Formula & Symmetry & Case & Method & Remark & Result \\
\hline
Sc2C & P-3m1 & -1% biaxial strain in the (0001) plane & DFT-PBEsol & - & volume 17 Å³ per atom \\
MgPb₃SnTe₅ & R3m & - & DFT (r2SCAN) & without LO-TO splitting & highest zone-center phonon frequency 199 cm⁻¹ \\
HfGe & Fm-3m & - & DFT (r2SCAN) & - & elastic constant C44 36.27 GPa; Poisson's ratio (Hill average) 0.292; longitudinal speed of sound in a polycrystal 4.412 km/s; transverse speed of sound in a polycrystal 2.393 km/s; elastic Debye temperature 294.0 K \\
NiAs-type MgTe & P63/mmc & +1% biaxial strain in the (0001) plane & DFT-PBEsol & without LO-TO splitting & highest zone-center phonon frequency 304 cm⁻¹ \\